Computed values

HSE predicts that CoO₆TeTi (space group P3̄1c) has a theoretical min. direct gap of 3.54 eV and a theoretical fundamental gap including spin–orbit effects of 3.46 eV. HSE gives Ba₃Cu₂F₂O₄ (space group I4/mmm) a theoretical min. direct gap of 3.31 eV. HSE gives Ag₂HfS₆Ti₂ (space group P3̄1m) a theoretical min. direct gap of 0.76 eV and a theoretical fundamental gap including spin–orbit effects of 0.73 eV. HSE gives DyNaSe₂ (space group R3̄m) (remark: 4f levels left out) a theoretical min. direct gap of 3.66 eV. HSE gives thallium arsenic selenide (space group R3m) a theoretical min. direct gap of 1.02 eV, a theoretical fundamental gap including spin–orbit effects of 0.92 eV and a theoretical smallest direct gap including spin–orbit coupling (SOC) of 0.92 eV. Experiment gives it a band gap of 1.3 eV. HSE gives potassium plumbite (space group P1̄) a theoretical min. direct gap of 2.73 eV, a theoretical fundamental gap including spin–orbit effects of 2.72 eV and a theoretical smallest direct gap including spin–orbit coupling (SOC) of 2.72 eV. HSE predicts that OPaRbSe₂ (space group P2₁/m) has a theoretical min. direct gap of 3.11 eV, a theoretical fundamental gap including spin–orbit effects of 3.04 eV and a theoretical smallest direct gap including spin–orbit coupling (SOC) of 3.06 eV. GW (G0W0 from r²SCAN) predicts that N₂O₃Zr₃ (space group Cm) has a theoretical min. direct gap of 4.40 eV, a spectral weight of the quasiparticle peak at the VBM of 0.77, a CBM quasiparticle weight Z of 0.80, a theoretical fundamental gap including spin–orbit effects of 4.15 eV and a theoretical smallest direct gap including spin–orbit coupling (SOC) of 4.40 eV.